First-principles data

adsorbed NH2NH on Mo(110) with preadsorbed NH at 12.5 per nm² (1.12 nm² of surface per periodic cell) was studied in RPBE//rev-vdW-DF2 (remark: the same calculation in rev-vdW-DF2 missed its lab check on clean surfaces), where its formation energy (reference species: NH3(g), H2(g)) equals 2.08 eV and its adsorption energy penalty vs. the clean surface (positive = weaker binding) equals 1.52 eV. O-precovered Rh(111) (6.0 O per nm²) with adsorbed CF3 (1.01 nm² of surface per periodic cell) was studied in r²SCAN+rVV10//rev-vdW-DF2 (remark: the same calculation in rev-vdW-DF2 missed its lab check on clean surfaces; the slab's lower magnetic state isn't used), where its formation energy (gas-phase references: HF, CH4, H2) equals 2.11 eV and its adsorption energy penalty vs. the clean surface (positive = weaker binding) equals 0.11 eV. interstitial Cl in amorphous In-Ga-Zn-O with an In:Ga:Zn atomic ratio of 1:1:4 (site with chloride when q = -1, Cl–Zn bond lengths 2.31 and 2.71 Å, n-type limit with EF at the CBM, vs. 1/2 Cl2) was studied in HISS (remark: a learned potential made the glass; not checked against measurements; one site in one model), where its energy of formation for charge state -1 equals -1.83 eV. Within DD-PBE0, F on O's site in amorphous In-Ga oxide (In:Ga = 2:1) (at an O site originally bonded to Ga at 1.90 Å, In at 2.14 Å, In at 2.20 Å, In at 2.43 Å, Fermi level at the conduction band minimum, against ½F2 and ½O2) (remark: a learned potential made the glass; not checked against measurements; one site in one model) is found to have an energy of formation for charge state +1 of -0.94 eV. Ru(CH3NC(CH3)NCH2) on the Ru(10-15) surface was studied in rev-vdW-DF2 (remark: this method missed its lab check), where its reaction energy to form it from solid ruthenium and gaseous CH4, NH3 and H2 equals 2.86 eV. an O vacancy adjacent to the Si(001)/SiO2 interface in model 2 (1.4 Å from interface 1 on the amorphous SiO2 side, bonded to 2 Si atoms, EF at the valence-band top of Si, relative to molecular O2) was studied in HSE06 (remark: one site in one model; not checked against measurements), where its formation energy for a defect charge of 0 equals 4.87 eV. NH on Si-terminated tetragonal MoSi2(112) was studied in rev-vdW-DF2 (remark: this method missed its lab check), where its formation energy (reference species: NH3(g), H2(g)) equals -0.60 eV. Mo(cyclo[CCHCHCHCH])Cp adsorbed on Si-terminated Mo3Si(110) was studied in r²SCAN+rVV10//rev-vdW-DF2 (remark: the same calculation in rev-vdW-DF2 missed its lab check), where its formation energy, ΔE_form, using solid Mo, CH4 gas and H2 gas as references equals 11.13 eV. interstitial F in amorphous In-Ga-Zn-O with an In:Ga:Zn atomic ratio of 1:4:1 (fluoride site at q = -1, bond lengths F–Ga 1.91 Å and F–In 2.20 Å, EF at the CBM, referenced to ½F2) was studied in r²SCAN (remark: a learned potential made the glass; not checked against measurements; one site in one model), where its energy of formation for charge state -1 equals -2.93 eV. Within RPBE//rev-vdW-DF2, adsorbed SiHOC(CF3)(CHC(CF3)(O)) on Ir(111) (remark: the same calculation in rev-vdW-DF2 missed its lab check) is found to have an E_form relative to H2O, CH4, SiH4, HF and H2 gases of 10.31 eV. Al(Me-amd)(CH3) adsorbed on Al-terminated θ-CuAl2(001) precovered with 8.2 N per nm² (1.46 nm² cell, Me-amd: N,N'-dimethylacetamidinate) was studied in RPBE//rev-vdW-DF2 (remark: the same calculation in rev-vdW-DF2 missed its lab check on clean surfaces; the surface itself rearranges; the search may have missed a lower arrangement of the layer; may include a further rebuilding of the surface), where its reaction energy to form it from solid aluminum and gaseous CH4, NH3 and H2 equals 4.69 eV. CHCHCH on Co/Si-terminated CoSi2(110) was studied in rev-vdW-DF2 (remark: this method missed its lab check), where its formation energy (reference species: CH4(g), H2(g)) equals 2.12 eV. Rh(CH2CHCH2)2(CH2CHCH) adsorbed on Si-terminated MnP-type RhSi(011) (axes b < a < c) was studied in r²SCAN+rVV10//rev-vdW-DF2 (remark: the same calculation in rev-vdW-DF2 missed its lab check), where its formation energy, ΔE_form, using solid Rh, CH4 gas and H2 gas as references equals 8.75 eV. amorphous indium zinc oxide (In:Zn = 1:5 in atomic ratio) with interstitial chlorine (at a site where it rests at charge -1 as a chloride ion, with Cl bonded to Zn at 2.45 Å, Zn at 2.46 Å, Zn at 2.51 Å, In at 2.73 Å, Fermi level at the conduction band minimum, against ½Cl2) was studied in HSE06 (remark: a learned potential made the glass; not checked against measurements; one site in one model), where its energy of formation for charge state -1 equals -0.51 eV. Within HISS, nitrogen substituting for oxygen in amorphous indium gallium oxide with In:Ga = 1:1 (site mean, EF set to the CBM, μ values = ½E(N2) and ½E(O2)) (remark: a learned potential made the glass; not checked against measurements, and a related check on crystals missed) is found to have an energy of formation for charge state +1 of 5.92 eV and an energy of formation for charge state -1 of 3.68 eV. Within rev-vdW-DF2, ZrCl adsorbed on Si-terminated ZrSi2(021) (axes c < a < b) (remark: this method missed its lab check) is found to have a formation energy, ΔE_form, using solid Zr, HCl gas and H2 gas as references of -2.74 eV. Al(Me-amd)(CH3) adsorbed on Co(0001) (Me-amd: N,N'-dimethylacetamidinate) was studied in RPBE//rev-vdW-DF2 (remark: the same calculation in rev-vdW-DF2 missed its lab check), where its reaction energy to form it from solid aluminum and gaseous CH4, NH3 and H2 equals 4.97 eV. Within optB88-vdW//rev-vdW-DF2, cyclo[CH2CH2CHCHCH] adsorbed on Sc/Si-terminated ScSi(010) (axes c < a < b) (remark: the same calculation in rev-vdW-DF2 missed its lab check) is found to have a formation energy (reference species: CH4(g), H2(g)) of 3.98 eV. adsorbed CH3C(O)2N on Cu(111) was studied in optB88-vdW//rev-vdW-DF2 (remark: the same calculation in rev-vdW-DF2 missed its lab check; some starts fell apart, so it may be short-lived), where its formation energy (gas-phase reference states: CH4, NH3, H2O, H2) equals 4.52 eV. Within HISS, incorporated water (one molecule, as H2O or two hydroxyls) in amorphous In-Ga-Zn-O with [In]:[Ga]:[Zn] = 5:1:3 (at a site beside a void where it rests at charge 0 as two hydroxyls, with O bonded to In at 2.11 Å, Zn at 2.12 Å, In at 2.28 Å, and O bonded to Zn at 2.13 Å, In at 2.28 Å, Zn at 2.37 Å, Zn at 2.50 Å, Fermi level at the conduction band minimum, against water vapour) (remark: a learned potential made the glass; not checked against measurements, and a related check on crystals missed; without dispersion; one site in one model) is found to have an energy of formation for charge state 0 of -1.57 eV. ruthenium–CH3C(O)CC(CH3)O fragment on the Al-terminated RuAl(100) surface was studied in RPBE//rev-vdW-DF2 (remark: the same calculation in rev-vdW-DF2 missed its lab check), where its reaction energy to form it from solid ruthenium and gaseous CH4, H2O and H2 equals 6.49 eV. interstitial O in amorphous In-Ga-Zn-O with an In:Ga:Zn atomic ratio of 2:1:3 (at a site where it rests at charge 0 as a peroxide ion, with O bonded to Zn at 1.95 Å, Zn at 2.13 Å, In at 2.24 Å, and O bonded to Zn at 2.02 Å, Ga at 2.16 Å, Zn at 2.47 Å, Fermi level at the conduction band minimum, against ½O2) was studied in HSE06 (remark: a learned potential made the glass; not checked against measurements, and a related check on crystals missed; one site in one model; includes a lasting rearrangement of the glass), where its energy of formation for charge state -2 equals -0.31 eV. amorphous indium zinc oxide (In:Zn = 5:1 in atomic ratio) with interstitial hydrogen (mean across sites, EF at CBM, reservoir ½H2) was studied in HSE06 (remark: a learned potential made the glass; not checked against measurements; some of its traps are shallow in r2SCAN, and may ionise in a larger cell), where its energy of formation for charge state -1 equals 1.02 eV. Within DD-PBE0, F on O's site in amorphous In-Ga-Zn oxide (In:Ga:Zn = 2:1:1) (at an O site originally bonded to Zn at 1.97 Å, In at 2.16 Å, In at 2.18 Å, In at 2.26 Å, Fermi level at the conduction band minimum, against ½F2 and ½O2) (remark: a learned potential made the glass; not checked against measurements; one site in one model) is found to have an energy of formation for charge state +1 of -0.89 eV and an energy of formation for charge state -1 of -0.09 eV.